GaSn2Sb in I-42d, (110) surface, 4.5 Å film; optB88-vdW; E_vac − EF 4.37 eV
cubic CeHg in Pm-3m, (110)-oriented surface, thickness t = 8.0 Å; PBEsol; γ_surf 0.89 J m-2